First-principles data

Calculations on orthorhombic SrRhSn4 (space group Cmcm, orthorhombic) with DFT-r2SCAN yield an unscreened Drude ħω_p of 4.44 eV, a minimum unscreened plasma energy over polarizations of 3.77 eV, a first (lowest) plasmon energy of 13.32 eV, a localized surface plasmon resonance quality factor −ε_1/ε_2 at 633 nm of 0.48, a solar absorptance of an opaque sample of 33 % and a VLT (10 nm film) of 23 %.
Calculations on tetragonal Rb2SnBr6 (rubidium hexabromostannate) (space group I4/m, tetragonal) with r2SCAN + spin-orbit coupling yield a valence-band spin splitting of 0.00 meV, a linear-in-k valence-band spin-splitting parameter of 0.00 eV Å, a conduction-electron spin splitting of 0.00 meV and a spin-splitting coefficient α_CB of 0.00 eV Å.
Calculations on Li3CoCr3O8 (space group R-3m) with DFT-HSE06 yield a largest sphere-integrated Cr moment magnitude of 2.44 μ_B and a largest sphere-integrated Co moment magnitude of 1.10 μ_B.
Calculations on tetragonal Ca2Ni3AuGe4 (space group P-4m2, tetragonal) with DFT-r2SCAN yield an average Bader volume of Ca of 13.2 Å3, an average Bader volume of Ni of 15.4 Å3, an average Bader volume of Au of 22.8 Å3 and an average Bader volume of Ge of 18.7 Å3.
With DFT-r2SCAN, we obtain for Zr2Au3Al2 (space group C2/m) a DOS at E_F with SOC of 0.37 per eV per atom.
With DFT-r2SCAN, we obtain for Rh2Pd4Pt5 (space group C2/m) a Rh 4d partial density of states at the Fermi level per eV per Rh atom of 1.36, a Pd 4d partial density of states at the Fermi level per eV per Pd atom of 0.90 and a Pt 5d partial density of states at the Fermi level per eV per Pt atom of 1.08.
With r2SCAN+rVV10 shifted to the HSE06 gap, we obtain for rhombohedral Rb2HI (space group R-3m, rhombohedral) a direct absorption edge (α = 1 μm⁻¹) of 4.53 eV, a theoretical absorption onset energy minus bandgap of 0.11 eV, a direct absorption edge (α = 10 μm⁻¹) of 4.70 eV, an α at 589 nm (direct transitions only) of 0.00 per μm and a η_max of an ideal 0.5 μm thick solar cell (direct transitions only) of 0.0 %.
With r2SCAN+U+rVV10, we obtain for monoclinic Bi2MnBr8 (space group C2/m, monoclinic) an EFG tensor eigenvalue V_zz for Bi of 13.9 ×10²¹ V/m², a bismuth electric field gradient (EFG) asymmetry parameter of 0.72, a size of the Bi NMR quadrupolar coupling C_Q of 142 MHz, a position of the highest-frequency peak in the bismuth NQR spectrum of 22.6 MHz, an EFG tensor eigenvalue V_zz for Mn of 1.43 ×10²¹ V/m² and a manganese electric field gradient (EFG) asymmetry parameter of 0.46.
Calculations on tetragonal Y4ZrCo5 (space group P4/mmm, tetragonal) with DFT-r2SCAN yield a plasma frequency ω_p of 2.77 eV, a Fermi-surface rms average of v_F of 3.59 ×10⁵ m/s, a resistivity–mean free path product (ρλ) of 24.8 ×10⁻¹⁶ Ω m², a lowest plasma frequency ω_p of 1.91 eV, a largest principal value of ω_p of 3.12 eV and a best-axis ρλ of 19.6 ×10⁻¹⁶ Ω m².
Calculations on C6H12CaO12S2 (space group P-1) with r2SCAN+rVV10 yield a B/G ratio of 2.70, a longitudinal elastic wave velocity (v_l) of 4.32 km s⁻¹, a transverse acoustic velocity of 2.15 km s⁻¹, a mean sound velocity v_m of 2.41 km s⁻¹, a Θ_D of 330 K and a lower limit of lattice thermal conductivity of 1.0 W/m·K.
Calculations on tetragonal In2AlP3 (space group I-4m2, tetragonal) with GW (G0W0 from r2SCAN) yield a theoretical min. direct gap of 2.20 eV, a VBM quasiparticle weight Z of 0.77, a Z factor at the conduction band edge of 0.79, a theoretical band gap in the presence of spin-orbit coupling of 2.18 eV and a theoretical spin-orbit-corrected direct band-gap energy of 2.18 eV.
With DFT-r2SCAN, we obtain for cubic Ca6Si2ON (space group Fm-3m, cubic) a CIELAB lightness L* of 59, an a* coordinate in CIELAB color space of -4, a CIELAB b* of -4 and a CIELAB chroma of 6.